{"formula": "ZrSiO4", "sg": "I41/amd", "case": "S substituting for O, 1 in 32", "xc": "HSE", "theoretical widest gap near the Fermi level [eV]": 5.117, "theoretical gap between filled and empty levels [eV]": 5.117, "experimental value": "undoped ZrSiO4 (body-centred tetragonal, I41/amd): band gap 6.5 eV (approximate)"}
{"formula": "Si2N2O", "sg": "Cmc21", "case": "Sb substituting for O, 25% Sb", "xc": "sX-LDA", "theoretical widest gap near the Fermi level [eV]": 2.267, "theoretical gap between filled and empty levels [eV]": 0.930, "net spin moment of the cell [μB]": 1, "largest spin moment on one atom [μB]": 0.632}
{"formula": "CuK₂Rb₃Sb₂", "sg": "R-3m", "case": "substitutional radium on the rubidium site (next to 3 Cu, 4 K, 4 Rb and 3 Sb), 1 in 12", "xc": "r²SCAN+D3(BJ)", "theoretical widest gap near the Fermi level [eV]": 1.312, "theoretical gap between filled and empty levels [eV]": 0.000}
{"formula": "ferroelectric LiNbO3", "sg": "R3c", "case": "Ca substituting for Li, 1 in 8", "xc": "MS-PBEl", "theoretical widest gap near the Fermi level [eV]": 3.285, "theoretical gap between filled and empty levels [eV]": 0.000, "experimental value": "undoped LiNbO3 (R3c): optical gap 3.78 eV (single crystal, indirect, non-reduced crystal, optical absorption)"}
{"formula": "BaGa4O7", "sg": "Pmn21", "case": "Zn substituting for Ga (site 2 of 2), 1 in 16", "xc": "mBEEF", "theoretical widest gap near the Fermi level [eV]": 3.261, "theoretical gap between filled and empty levels [eV]": 0.249}
{"formula": "HfSn2SiO8", "sg": "Immm", "case": "neutral O vacancy (next to 1 Si and 2 Sn), 24-atom cell", "xc": "GGA-PBEsol", "theoretical widest gap near the Fermi level [eV]": 1.259, "theoretical gap between filled and empty levels [eV]": 1.259}
{"formula": "AlScCl₆", "sg": "R3", "case": "neutral aluminum-on-scandium antisite defect, 32-atom cell", "xc": "r²SCAN+rVV10", "theoretical widest gap near the Fermi level [eV]": 4.225, "theoretical gap between filled and empty levels [eV]": 4.225}
{"formula": "TaLaBa₂O₆", "sg": "R-3", "case": "substitutional bismuth on the barium site, 1 in 6", "xc": "r²SCAN", "theoretical widest gap near the Fermi level [eV]": 1.882, "theoretical gap between filled and empty levels [eV]": 0.986}
{"formula": "tetragonal zircon BiVO4", "sg": "I41/amd", "case": "W substituting for V, 25% W", "xc": "HSE", "theoretical widest gap near the Fermi level [eV]": 2.759, "theoretical gap between filled and empty levels [eV]": 0.000, "net spin moment of the cell [μB]": 1, "largest spin moment on one atom [μB]": 0.416}
{"formula": "ordered InTe₀.₂₅Se₀.₃₇₅S₀.₃₇₅", "case": "neutral selenium-on-indium antisite defect (site 7 of 8) in a sheet, 32-atom cell", "xc": "HSE", "remark": "doubtful: the cell, or its vacuum, may be too small for this result", "theoretical widest gap near the Fermi level [eV]": 1.362, "theoretical gap between filled and empty levels [eV]": 1.362}
{"formula": "ordered In₀.₆Al₀.₄P₀.₂As₀.₈", "sg": "Imm2", "case": "substitutional tin on the arsenic site (site 4 of 4), 1 in 20", "xc": "HSE12", "theoretical widest gap near the Fermi level [eV]": 0.883, "largest spin moment on one atom [μB]": 0.157}
{"formula": "Ga₂S₂Te", "sg": "I4₁md", "case": "substitutional tungsten on the gallium site, 1 in 16", "xc": "HSE", "theoretical widest gap near the Fermi level [eV]": 1.155, "theoretical gap between filled and empty levels [eV]": 1.155}